Calculated properties

According to HSE06@PBE, rhombohedral NaInSe2 (R-3m, #166) (-1.2% uniaxial strain along [1-100]) has a calculated lowest direct bandgap of 2.046 eV.